First-principles data

Mg2Zr3N5 (C2/m) was studied in r²SCAN, where its formation energy equals -1.7 eV/atom.

Within r²SCAN, Hf3NiPt2AlSnSb (Imm2) is found to have a formation energy of -0.9 eV/atom.

AlCo3Zr2 (#212) was studied in r²SCAN, where its formation energy equals -0.3 eV/atom.

Ga3SnRu4(BO3)8 (P-1) was studied in r²SCAN, where its formation energy equals -2.0 eV/atom.

Within LAK, CdBaSe2 (#62) is found to have a formation energy of -1.5 eV/atom.

infinite-layer CuSrO2 was studied in r2SCAN+U, where its formation energy equals -2.0 eV/atom.

Ga2TeSe (#160) was studied in r²SCAN, where its formation energy equals -0.5 eV/atom.

AlY4Si3 (#140) was studied in r²SCAN, where its formation energy equals -0.7 eV/atom.

Within r2SCAN+rVV10, InBiTe (#62) is found to have a formation energy of -0.3 eV/atom.

Within r²SCAN, InRb3Sb2 (#72) is found to have a formation energy of -0.6 eV/atom.

Zn2Cu6Os6Ru3NiH2 (#156) was studied in r²SCAN, where its formation energy equals 0.0 eV/atom.

C15b Ni4MgPr was studied in r²SCAN, where its formation energy equals -0.2 eV/atom.

Mo2HgTe4 (#164) was studied in HSE06+D3, where its formation energy equals -0.3 eV/atom.

Co2BeO4 (#62) (no spin) was studied in r²SCAN, where its formation energy equals -1.8 eV/atom.

Within r²SCAN, AlIn2CuNi11Te2 (#107) is found to have a formation energy of -0.2 eV/atom.

Within r2SCAN+rVV10, wurtzite AlP (P63mc) is found to have a formation energy of -0.7 eV/atom. In experiments on AlP (F-43m), the formation enthalpy is -160 kJ/mol.

Within r²SCAN, C15b Ni4MgCa is found to have a formation energy of -0.1 eV/atom.

Within r²SCAN, ilmenite-type NbLiO3 (#148) is found to have a formation energy of -2.8 eV/atom. When NbLiO3 (R3c) is measured, the formation enthalpy is -1338 kJ/mol.

Within r²SCAN, Al2MgO4 (#62) is found to have a formation energy of -3.2 eV/atom. Experiment gives Al2MgO4 (cubic, Fd-3m) a formation enthalpy of -2312.9 kJ/mol (298 K).

PbO (Cmcm) was studied in HSE06+D3, where its formation energy equals -1.0 eV/atom. In the lab, PbO (phase not stated) shows a formation enthalpy of -217.86 kJ/mol (298 K).

Cu2SiO3 (#194) was studied in HSE06, where its formation energy equals -1.7 eV/atom.

MoCaB4 (#55) was studied in r²SCAN, where its formation energy equals -0.4 eV/atom.

RuLaGe (#14) was studied in r²SCAN, where its formation energy equals -0.7 eV/atom.

K5As4 (#5) was studied in r2SCAN+rVV10, where its formation energy equals -0.5 eV/atom. When K5As4 (C2/m) is measured, the formation enthalpy is -452.7 kJ/mol (298 K).

Al8ScLu3 (#160) was studied in r²SCAN, where its formation energy equals -0.5 eV/atom.

Ta3Ti17KC14O10 (#164) was studied in r²SCAN, where its formation energy equals -1.7 eV/atom.

Pb2Ca7Ge7F48 (#146) was studied in r²SCAN, where its formation energy equals -3.1 eV/atom.

Within r2SCAN+U, MoO3 (#205) is found to have a formation energy of -1.9 eV/atom. In experiments on MoO3 (orthorhombic MoO3 type, Pnma), the formation enthalpy is -180.3 kcal/mol, or -1.955 eV/atom (298 K).

Nb4CoAl7 (P-3m1) was studied in r²SCAN, where its formation energy equals -0.5 eV/atom.

Within r²SCAN, MgBe2(PO4)2 (P21/c) is found to have a formation energy of -2.8 eV/atom.

NbCu3Po4 (P-43m) was studied in r2SCANh, where its formation energy equals -0.2 eV/atom.

Within PBEsol, Na4Sb2O5 (#8) is found to have a formation energy of -1.4 eV/atom.